Relaxed structures from a DFT study of these cases:
- dicobalt hexacarbonyl tert-butylacetylene adsorbed on a full inhibitor layer of butanethiol (bound by BuSH → C4H9S* + ½ H2; 5.7 per nm²) on bare Ru(0001)
- the reaction CCTBA → Co2(CO)5(C6H10)* + CO* (CCTBA = dicobalt hexacarbonyl tert-butylacetylene) at a full inhibitor layer of butanethiol (bound by BuSH → C4H9S* + ½ H2; 5.7 per nm²) on bare Ru(0001)
- the reaction CCTBA → C12H9Co2O6* + H* (by C-H scission; CCTBA = dicobalt hexacarbonyl tert-butylacetylene) at a full inhibitor layer of butanethiol (bound by BuSH → C4H9S* + ½ H2; 5.7 per nm²) on bare Ru(0001)
- the reaction [C4H9S]* + CCTBA → [C4H9S]Co2(CO)5(C6H10)* + CO (CCTBA = dicobalt hexacarbonyl tert-butylacetylene) at a full inhibitor layer of butanethiol (bound by BuSH → C4H9S* + ½ H2; 5.7 per nm²) on bare Ru(0001)
- dicobalt hexacarbonyl tert-butylacetylene adsorbed on a full inhibitor layer of butanethiol (bound by BuSH → C4H9S* + ½ H2; 5.7 per nm²), less one molecule per cell, on bare Ru(0001)
- the reaction CCTBA → Co2(CO)5(C6H10)* + CO* (CCTBA = dicobalt hexacarbonyl tert-butylacetylene) at a full inhibitor layer of butanethiol (bound by BuSH → C4H9S* + ½ H2; 5.7 per nm²), less one molecule per cell, on bare Ru(0001)
- the reaction CCTBA → C12H9Co2O6* + H* (by C-H scission; CCTBA = dicobalt hexacarbonyl tert-butylacetylene) at a full inhibitor layer of butanethiol (bound by BuSH → C4H9S* + ½ H2; 5.7 per nm²), less one molecule per cell, on bare Ru(0001)
- the reaction [C4H9S]* + CCTBA → [C4H9S]Co2(CO)5(C6H10)* + CO (CCTBA = dicobalt hexacarbonyl tert-butylacetylene) at a full inhibitor layer of butanethiol (bound by BuSH → C4H9S* + ½ H2; 5.7 per nm²), less one molecule per cell, on bare Ru(0001)

They can include metastable forms and reference structures, such as a clean host or a free molecule. Learned potentials proposed many of the starting structures, and made any amorphous part.

A slab (C32H72Ru100S8), relaxed in r2SCAN+rVV10 with the first 50 atoms held:
212
Lattice="13.485 0 0 -6.7425 11.6784 0 0 0 27.5" pbc="T T F"
Ru 0 1.557 6
Ru 2.697 1.557 6
Ru 5.394 1.557 6
Ru 8.091 1.557 6
Ru 10.788 1.557 6
Ru -1.349 3.893 6
Ru 1.348 3.893 6
Ru 4.045 3.893 6
Ru 6.742 3.893 6
Ru 9.439 3.893 6
Ru -2.697 6.229 6
Ru 0 6.229 6
Ru 2.697 6.229 6
Ru 5.394 6.229 6
Ru 8.091 6.229 6
Ru -4.046 8.564 6
Ru -1.349 8.564 6
Ru 1.348 8.564 6
Ru 4.045 8.564 6
Ru 6.742 8.564 6
Ru -5.394 10.9 6
Ru -2.697 10.9 6
Ru 0 10.9 6
Ru 2.697 10.9 6
Ru 5.394 10.9 6
Ru 1.348 0.779 8.126
Ru 4.045 0.779 8.126
Ru 6.742 0.779 8.126
Ru 9.439 0.779 8.126
Ru 12.136 0.779 8.126
Ru 0 3.114 8.126
Ru 2.697 3.114 8.126
Ru 5.394 3.114 8.126
Ru 8.091 3.114 8.126
Ru 10.788 3.114 8.126
Ru -1.349 5.45 8.126
Ru 1.348 5.45 8.126
Ru 4.045 5.45 8.126
Ru 6.742 5.45 8.126
Ru 9.439 5.45 8.126
Ru -2.697 7.786 8.126
Ru 0 7.786 8.126
Ru 2.697 7.786 8.126
Ru 5.394 7.786 8.126
Ru 8.091 7.786 8.126
Ru -4.046 10.121 8.126
Ru -1.349 10.121 8.126
Ru 1.348 10.121 8.126
Ru 4.045 10.121 8.126
Ru 6.742 10.121 8.126
Ru 8.088 1.548 10.236
Ru 5.388 1.555 10.242
Ru 10.792 1.556 10.23
Ru 4.04 3.893 10.241
Ru 6.733 3.899 10.244
Ru -2.696 6.24 10.231
Ru 5.406 6.236 10.238
Ru -4.043 8.572 10.231
Ru -1.356 8.563 10.245
Ru 4.052 8.559 10.23
Ru 0.004 10.892 10.245
Ru 2.697 10.902 10.233
Ru 0.014 1.547 10.252
Ru 2.687 1.556 10.272
Ru -1.357 3.889 10.256
Ru 1.354 3.887 10.255
Ru 9.443 3.892 10.252
Ru -0.006 6.225 10.255
Ru 2.699 6.234 10.27
Ru 8.094 6.232 10.251
Ru 1.362 8.567 10.26
Ru 6.739 8.565 10.254
Ru -5.387 10.906 10.267
Ru -2.707 10.901 10.269
Ru 5.395 10.903 10.258
Ru 12.176 0.744 12.349
Ru 1.334 0.773 12.316
Ru 4.013 0.767 12.34
Ru 6.777 0.783 12.304
Ru 9.432 0.755 12.301
Ru 0.007 3.133 12.327
Ru 5.408 3.093 12.309
Ru 10.79 3.103 12.316
Ru 8.078 3.154 12.307
Ru -1.351 5.437 12.317
Ru 4.056 5.422 12.306
Ru 9.428 5.425 12.316
Ru 1.349 5.46 12.3
Ru 6.742 5.47 12.281
Ru -2.685 7.77 12.314
Ru 0.002 7.783 12.286
Ru 2.688 7.773 12.329
Ru 5.433 7.766 12.343
Ru 8.067 7.769 12.325
Ru -1.311 10.099 12.315
Ru 1.314 10.126 12.334
Ru 4.042 10.109 12.3
Ru 6.747 10.16 12.294
Ru 2.688 3.135 12.352
Ru -4.055 10.161 12.357
S 10.759 1.438 14.028
S 5.48 1.53 14.038
S -4.046 8.527 14.007
S 4.126 8.6 14.037
S -0.253 4.568 14.165
S 3.587 4.311 14.278
S 8.721 4.332 14.27
S -0.019 9.978 14.305
H 0.413 7.52 14.356
C -0.01 8.282 15.048
H 7.458 6.223 15.13
H -1.051 8.009 15.238
H 6.556 4.72 15.342
H -2.227 3.992 15.405
C 7.544 5.178 15.434
H 3.037 6.359 15.404
H 5.156 10.143 15.482
H 6.897 2.522 15.615
H 1.725 5.181 15.564
C 2.806 5.313 15.621
H 3.414 11.45 15.568
C 10.65 0.73 15.733
C 5.877 2.143 15.722
C -1.175 4.059 15.692
H 6.461 8.06 15.669
C 4.677 9.189 15.699
C -3.984 8.197 15.821
H 5.195 2.986 15.86
H -0.804 3.06 15.937
H -3.33 7.325 15.917
H 11.686 0.556 16.036
H 8.491 7.904 16.114
H 1.809 8.697 16.101
C 0.83 8.256 16.316
H 3.773 9.363 16.287
H -2.496 9.672 16.311
H 8.89 1.737 16.445
C 5.654 8.266 16.381
H -1.324 6.026 16.544
H -4.147 10.234 16.478
H 1.014 7.213 16.59
H 5.184 7.303 16.613
C -3.495 9.369 16.643
H 6.504 0.356 16.738
C 9.915 1.542 16.775
C -0.95 5.035 16.83
C 8.139 5.012 16.826
H 4.782 0.695 16.889
C 5.773 1.161 16.869
H 10.397 2.514 16.907
H 4.476 4.897 16.896
H 9.069 5.59 16.883
H 8.435 3.966 16.964
C 3.382 4.869 16.955
H 0.124 5.15 17.007
H 3.113 3.821 17.14
H -0.033 10.009 17.204
H 6.596 9.915 17.387
C 0.166 8.97 17.484
C 6.212 8.921 17.648
H -0.811 8.508 17.66
H 6.808 6.41 17.782
H 3.185 6.781 17.918
H 6.984 2.476 18.041
H 10.786 4.536 17.987
H 6.359 4.734 17.982
C 7.215 5.415 17.966
H 7.076 8.35 17.997
H 2.464 11.621 18.032
C 9.92 0.773 18.101
C -1.615 4.584 18.128
C 2.935 5.735 18.128
C -3.478 8.993 18.123
H 10.906 0.313 18.238
C 6.045 1.925 18.167
H 1.844 5.701 18.216
H 5.269 2.687 18.299
H -2.874 8.089 18.255
H -1.29 3.563 18.358
H -4.49 8.723 18.439
H 4.323 9.599 18.498
H 1.978 9.356 18.615
H -1.917 10.353 18.724
C 0.986 8.92 18.764
C 5.205 9.024 18.787
H -3.543 11.013 18.893
C -2.941 10.107 19.003
H -1.562 6.535 19.079
H 1.129 7.891 19.1
H 4.867 8.031 19.093
H 8.656 2.153 19.201
H 6.846 0.248 19.289
C 9.609 1.638 19.314
C 7.922 5.39 19.314
C -1.287 5.501 19.299
H 8.759 6.095 19.328
C 6.131 1.066 19.42
C 3.566 5.303 19.445
H 4.656 5.362 19.392
H 10.381 2.398 19.455
H 8.33 4.399 19.527
H -0.216 5.488 19.518
H 0.499 9.469 19.574
H 5.165 0.63 19.67
H 3.306 4.269 19.683
H 5.643 9.512 19.659
H 7.247 5.655 20.13
H -2.947 9.826 20.059
H 9.556 1.039 20.226
H -1.818 5.203 20.206
H 6.46 1.657 20.277
H 3.238 5.931 20.276

A slab (C44Co2H82O6Ru100S8), relaxed in r2SCAN+rVV10 with the first 50 atoms held:
242
Lattice="13.485 0 0 -6.7425 11.6784 0 0 0 32.5" pbc="T T F"
Ru 0 1.557 6
Ru 2.697 1.557 6
Ru 5.394 1.557 6
Ru 8.091 1.557 6
Ru 10.788 1.557 6
Ru -1.349 3.893 6
Ru 1.348 3.893 6
Ru 4.045 3.893 6
Ru 6.742 3.893 6
Ru 9.439 3.893 6
Ru -2.697 6.229 6
Ru 0 6.229 6
Ru 2.697 6.229 6
Ru 5.394 6.229 6
Ru 8.091 6.229 6
Ru -4.046 8.564 6
Ru -1.349 8.564 6
Ru 1.348 8.564 6
Ru 4.045 8.564 6
Ru 6.742 8.564 6
Ru -5.394 10.9 6
Ru -2.697 10.9 6
Ru 0 10.9 6
Ru 2.697 10.9 6
Ru 5.394 10.9 6
Ru 1.348 0.779 8.126
Ru 4.045 0.779 8.126
Ru 6.742 0.779 8.126
Ru 9.439 0.779 8.126
Ru 12.136 0.779 8.126
Ru 0 3.114 8.126
Ru 2.697 3.114 8.126
Ru 5.394 3.114 8.126
Ru 8.091 3.114 8.126
Ru 10.788 3.114 8.126
Ru -1.349 5.45 8.126
Ru 1.348 5.45 8.126
Ru 4.045 5.45 8.126
Ru 6.742 5.45 8.126
Ru 9.439 5.45 8.126
Ru -2.697 7.786 8.126
Ru 0 7.786 8.126
Ru 2.697 7.786 8.126
Ru 5.394 7.786 8.126
Ru 8.091 7.786 8.126
Ru -4.046 10.121 8.126
Ru -1.349 10.121 8.126
Ru 1.348 10.121 8.126
Ru 4.045 10.121 8.126
Ru 6.742 10.121 8.126
Ru 5.387 1.558 10.237
Ru 8.088 1.551 10.223
Ru 10.792 1.551 10.238
Ru 4.032 3.894 10.247
Ru 6.733 3.897 10.243
Ru -2.702 6.231 10.214
Ru -0.002 6.226 10.243
Ru 5.406 6.234 10.23
Ru 8.095 6.221 10.247
Ru -4.041 8.58 10.233
Ru -1.345 8.567 10.227
Ru 4.055 8.563 10.218
Ru 0.001 10.889 10.227
Ru 2.695 10.9 10.211
Ru 5.407 10.919 10.239
Ru 0.027 1.54 10.294
Ru 2.666 1.545 10.3
Ru -1.355 3.888 10.256
Ru 1.354 3.877 10.261
Ru 9.444 3.888 10.252
Ru 2.701 6.237 10.252
Ru 1.366 8.566 10.251
Ru 6.755 8.567 10.255
Ru -5.387 10.91 10.27
Ru -2.735 10.895 10.264
Ru 4.054 0.764 12.319
Ru 6.771 0.78 12.276
Ru 9.436 0.758 12.279
Ru -0.016 3.144 12.336
Ru 5.408 3.089 12.313
Ru 10.791 3.092 12.318
Ru 8.079 3.151 12.306
Ru -1.332 5.435 12.274
Ru 4.05 5.447 12.291
Ru 9.43 5.419 12.313
Ru 1.313 5.484 12.318
Ru 6.741 5.473 12.282
Ru -2.641 7.746 12.278
Ru 8.074 7.73 12.327
Ru 0.009 7.79 12.271
Ru 2.692 7.778 12.319
Ru 5.426 7.78 12.319
Ru -1.312 10.096 12.309
Ru 1.315 10.137 12.309
Ru 4.047 10.12 12.283
Ru 6.688 10.103 12.339
Ru 12.117 0.761 12.352
Ru 2.714 3.173 12.357
Ru -4.019 10.099 12.507
Ru 1.343 0.823 12.788
C -5.5 10.737 13.762
S 5.501 1.499 14.012
S -3.933 8.349 13.985
S 4.114 8.628 14.011
S 10.685 1.389 14.072
S -0.113 4.765 14.15
S 3.712 4.316 14.242
S 8.759 4.296 14.267
S 0.017 10.074 14.276
H 0.528 7.652 14.423
C 1.919 1.392 14.585
O -5.758 10.501 14.991
H -1.729 6.293 15.075
C 0.179 8.443 15.114
H 7.398 6.101 15.151
H 6.666 8.094 15.235
O 2.798 1.721 15.304
Co 0.394 0.578 15.442
H 6.674 4.527 15.483
H -2.074 4.615 15.496
C 7.61 5.088 15.492
C -1.297 5.38 15.485
H 2.639 6.106 15.457
H -0.817 8.167 15.467
H 2.844 11.461 15.454
H 5.205 9.99 15.599
C 10.26 0.606 15.704
C 5.844 2.027 15.721
H 6.872 2.392 15.663
H 1.856 4.538 15.735
C 2.817 5.052 15.679
C 4.804 8.979 15.68
C -3.889 8.235 15.802
H 5.174 2.877 15.861
H 5.486 6.969 15.889
H 2.005 9.203 15.928
C -0.351 1.978 15.977
H -3.365 7.292 15.972
C 5.89 7.982 15.998
H 11.206 0.213 16.081
H 8.556 8.114 16.094
H -2.246 9.588 16.215
H 8.708 1.955 16.319
C 1.172 8.575 16.261
H 3.975 8.959 16.388
O -0.941 2.831 16.488
H 1.599 7.593 16.489
H -3.85 10.275 16.46
C -3.255 9.366 16.579
H 6.36 0.17 16.66
C 9.669 1.587 16.689
H 4.664 0.617 16.843
C 5.682 1.009 16.831
H 10.328 2.453 16.766
H 4.617 5.28 16.84
C -0.654 5.586 16.844
H 8.959 4.199 16.926
C 3.623 4.833 16.947
C 8.299 5.069 16.858
H 8.959 5.936 16.926
H -0.166 6.56 16.882
H 0.129 4.846 17.01
H 3.781 3.762 17.08
H 2.027 2.411 17.336
H 0.206 10.176 17.309
H 6.181 10.893 17.306
C 0.089 0.107 17.381
C 6.446 8.169 17.404
H 7.285 7.487 17.543
C 0.553 9.161 17.52
H 6.867 9.172 17.51
H -2.573 6.051 17.713
H 2.797 0.913 17.806
H -0.343 8.587 17.778
H 6.496 5.702 17.866
H 7.045 2.136 17.989
C -1.677 5.484 17.977
C -3.228 8.926 18.043
H 8.63 0.3 18.083
C 9.512 0.95 18.07
C 6.037 1.741 18.126
H -2.003 4.443 18.064
C 7.358 5.065 18.061
H 2.827 6.484 18.064
H -2.629 8.016 18.132
C 2.391 1.847 18.192
H 5.384 2.616 18.216
H 6.95 4.066 18.197
H 1.905 5.012 18.226
C 2.926 5.4 18.181
H 4.881 6.96 18.231
H 10.376 0.296 18.258
H -4.242 8.655 18.349
H 2.438 9.699 18.432
H 0.121 3.314 18.535
C 5.391 7.892 18.458
H 4.63 8.672 18.48
C 0.335 0.555 18.612
H 3.196 2.408 18.666
C 1.517 9.173 18.693
H -1.655 10.233 18.719
H -3.273 10.898 18.889
H 8.627 2.692 19.026
H 1.79 8.158 18.995
C -2.684 9.985 18.973
C 1.269 1.587 19.188
C 9.438 1.981 19.186
H 10.37 2.551 19.236
C 8.057 5.52 19.337
C -1.138 5.984 19.311
H 8.37 6.566 19.267
H -0.878 7.044 19.263
H 6.615 0.065 19.387
C 5.999 0.966 19.431
H 4.711 5.301 19.435
C 0.542 2.912 19.454
H 8.954 4.925 19.527
C 3.643 5.087 19.493
H 5.812 7.809 19.461
H -0.239 5.44 19.604
H 1.094 9.67 19.568
H 4.985 0.669 19.699
Co 5.757 11.254 19.679
H 3.541 4.034 19.759
H 1.257 3.63 19.859
H -2.712 9.662 20.016
C 7.023 10.105 19.98
H -1.877 5.861 20.106
H 9.282 1.512 20.159
H 6.387 1.588 20.241
H -0.26 2.814 20.181
H 7.405 5.427 20.208
H 3.233 5.676 20.316
O 7.854 9.397 20.346
C 4.452 10.272 20.346
H 2.427 0.175 20.396
C 1.878 1.109 20.515
C 12.036 0.884 20.748
H 2.573 1.867 20.885
O 3.674 9.647 20.911
H 1.11 0.952 21.273
O 11.755 1.533 21.656
